DFT results

Formula	Case	Functional	Remark	Result
(111)-oriented silicon with H termination (1 H per surface Si)	reaction Si-H* + SiCl4 → Si-SiCl3* + HCl (ligand exchange on a hydrogen-ended surface), lateral cell size 1.15 nm²	rev-vdW-DF2//r²SCAN+rVV10	not checked against measurements	adsorption energy before reaction (negative if bound) -0.31 eV; reaction energy (from the separated reactants to the separated products) 0.39 eV; reaction energy (from the separated reactants to the separated products, at the best site found) 0.34 eV; reaction energy (from the separated reactants to the adsorbed products, before desorption) 0.19 eV; desorption energy of the gaseous product 0.20 eV
SiO<sub>2</sub>(101) (α-cristobalite, 4.9 single silanols/nm²)	reaction O-H* + SiH3(NiPr2) → O-SiH2(NiPr2)* + H2 (first ligand exchange), lateral cell size 1.63 nm²	r²SCAN+rVV10	not checked against measurements	adsorption energy before reaction (negative if bound) -0.87 eV; reaction energy (from the separated reactants to the separated products) -1.53 eV; reaction energy (from the separated reactants to the separated products, at the best site found) -1.62 eV; reaction energy (from the separated reactants to the adsorbed products, before desorption) -1.60 eV; desorption energy of the gaseous product 0.07 eV
2×1 reconstruction of the clean Si(001) surface	reaction SiH3Cl(g) → SiH2Cl* + H* (dissociative adsorption) at the two atoms of one dimer (bare Ge and bare Ge), lateral cell area of 2.36 nm²	RPBE//r²SCAN+rVV10	not checked against measurements	adsorption energy before reaction (negative if bound) 0.06 eV; reaction energy (from the separated reactants to the product) -0.89 eV
β-Si<sub>3</sub>N<sub>4</sub>(0001) substrate with reactive-site densities of 6.0 NH<sub>2</sub>/nm² and 6.0 NH/nm²	reaction Ru(chd)(CO)3 → Ru(chd)(CO)2* + CO (neutral ligand's displacement; chd = 1,3-cyclohexadiene), lateral cell area of 1.50 nm²	RPBE//r²SCAN+rVV10	not checked against measurements	adsorption energy before reaction (negative if bound) 0.21 eV; reaction energy (from the separated reactants to the separated products) 1.39 eV; reaction energy (from the separated reactants to the separated products, at the best site found) 1.55 eV; reaction energy (from the separated reactants to the adsorbed products, before desorption) 1.82 eV; desorption energy of the gaseous product -0.43 eV